Computed values

Crystal, Space group, Case, Theory, Remark, Spin population summed over all In atoms [electrons], Spin population summed over all O atoms [electrons], Spin population summed over all Se atoms [electrons]
bixbyite In2O3, Ia-3, "Se_O center, spin-1/2 center with charge +1 and roughly C1 symmetry", HSE06 hybrid DFT, this charge is never the stable one, 0.04, 0.55, 0.41